Computed values

orthorhombic TiTaWC$_3$ in Cmcm was studied in r²SCAN, where its ΔE$_f$ equals -0.62 eV per atom.